Simulation summary

We ran DFT (PBEsol) on the (110) surface of HfZrN2 [P4/mmm] (4.5 Å film) and found that its avg. NN distance r_NN is 2.209 Å, its slab thickness between the outermost nuclei is 2.368 Å and its minimum nearest-neighbour distance is 2.174 Å.
When VMn3O8 [R-3m] is calculated with PBE+D3(BJ), the magnetic moment per atom is 0.8 μ_B/atom.